DFT results

Task: estimate the r2SCAN+rVV10 result for layered hexagonal (held flat) GaN with Sc on 33.3% of the cation sites, with the dopants filling whole columns along c (stress-free, Ga32Sc16N48 cell).
Answer: mean Bader charge of Ga 1.67 e, mean Bader charge of Sc 1.90 e and mean Bader charge of N -1.75 e

Task: estimate the r2SCAN+rVV10 result for La-doped layered hexagonal GaN (8.33% of cation sites, layers held flat) (in-plane cell vectors of the wurtzite phase's (0001) plane scaled by -2% biaxial strain, one special quasi-random Ga44La4N48 cell).
Answer: mean Bader charge of Ga 1.63 e, mean Bader charge of La 1.87 e and mean Bader charge of N -1.65 e

Task: estimate the r2SCAN+rVV10 result for gallium-doped Hf0.5Zr0.5O2, antipolar orthorhombic phase (Pbca), 6.25% of cation sites doped, 1.56% of oxygen sites vacant as compensation (lattice-matched to the polar phase's (001) plane under -2% biaxial strain, own minimum-energy orientation, cation disorder from a single Hf15Zr15Ga2O63 SQS).
Answer: mean Bader charge of Ga 2.00 e, mean Bader charge of Hf 2.73 e, mean Bader charge of Zr 2.68 e and mean Bader charge of O -1.35 e

Q: What does r2SCAN+rVV10 give for wurtzite GaN co-doped with Zn (8.33% of cation sites) and Si (8.33% of cation sites) ((0001) film, +2% biaxial strain, one Ga40Zn4Si4N48 SQS)?
A: The mean Bader charge of Ga is 1.66 e, the mean Bader charge of Zn is 1.12 e, the mean Bader charge of Si is 3.12 e and the mean Bader charge of N is -1.74 e.